Calculated properties

trigonal Ni₂Al₃ [P3̄m1], Ga_Al, lowest-energy inequivalent site, rich limits bounded by the elemental phases or spontaneous vacancy formation, competing compounds not considered by RPBE on r2SCAN geometries (remark: not checked against measurements) -> defect formation energy of dissolved Ga, Ni-rich chemical potentials, bulk Ga reference -0.68 eV, defect formation energy of dissolved Ga, Al-rich chemical potentials, bulk Ga reference 0.32 eV
Mo_i in amorphous TeO₂, charge state q = +3, electron chemical potential at midgap, average over the cells' most stable sites by PBEsol on r2SCAN geometries (remark: not checked against measurements; a learned potential made the glass) -> solution energy referenced to bulk Mo -1.06 eV, solution energy referenced to the isolated Mo atom -8.18 eV
tetragonal Ta₄N₅ [I4/m], Ni_N, lowest-energy inequivalent site, rich limits bounded by the elemental phases or spontaneous vacancy formation, competing compounds not considered by optB86b-vdW on r2SCAN geometries (remark: not checked against measurements) -> defect formation energy of dissolved Ni, Ta-rich chemical potentials, bulk Ni reference 0.85 eV, defect formation energy of dissolved Ni, N-rich chemical potentials, bulk Ni reference 2.89 eV
IrO2 [P42/mnm], Sn on O's site by PBEsol on r2SCAN geometries (remark: not checked against measurements) -> defect formation energy of dissolved Sn, chemical potentials set by bulk Sn and O₂ 6.63 eV
cubic tantalum carbide [Fm3̄m], Ga_C, chemical potentials bounded by the elemental phases or spontaneous vacancy formation, competing compounds not considered by optB86b-vdW on r2SCAN geometries (remark: not checked against measurements) -> defect formation energy of dissolved Ga, Ta-rich chemical potentials, bulk Ga reference 3.84 eV, defect formation energy of dissolved Ga, C-rich chemical potentials, bulk Ga reference 4.43 eV
Au [Fm-3m], Y on Au's site by optB86b-vdW on r2SCAN geometries (remark: not checked against measurements) -> solution energy of Y relative to bulk Y -2.68 eV
additional strontium atom in an amorphous SiBCN matrix containing 8% hydrogen, charge state q = +2, electron chemical potential at midgap, average over the cells' most stable sites by r2SCAN+rVV10 on r2SCAN geometries (remark: not checked against measurements; the glass is a bond-switching model; the guest binds to a flaw of the glass in some cells; the glass settled further in some cells) -> solution energy referenced to bulk Sr -1.98 eV, solution energy referenced to the isolated Sr atom -3.95 eV
hexagonal molybdenum monocarbide [P6̄m2], Pd_Mo, chemical potentials bounded by the elemental phases or spontaneous vacancy formation, competing compounds not considered by RPBE on r2SCAN geometries (remark: not checked against measurements) -> defect formation energy of dissolved Pd, Mo-rich chemical potentials, bulk Pd reference 3.13 eV, defect formation energy of dissolved Pd, C-rich chemical potentials, bulk Pd reference 2.76 eV